r2SCAN+rVV10 run on amorphous Ta2O5 with 4.7 OH per nm², band of the torsion of OH bonded to Ta (mixed with the Ta-O stretch of OH bonded to Ta; one mode per cell), 1.3 nm² cell (remark: such values missed their lab check in r2SCAN+rVV10; one small patch, and a learned potential made the glass) finished: harmonic wavenumber = 675 cm⁻¹, harmonic frequency with H replaced by D = 491 cm⁻¹
RPBE at r2SCAN's lattice run on monoclinic hafnium dioxide [P21/c, no. 14], pair made of a hydrogen interstitial defect and substitutional magnesium on the hafnium site (H_{i}–Mg_{Hf}), charge -1, C1 symmetry, local vibrational mode: the 3rd highest of 3, a bend or wag of H across its bond to O (remark: its lab check passed, but had no case like this; may lie within the host's longitudinal optical band) finished: harmonic wavenumber = 861 cm⁻¹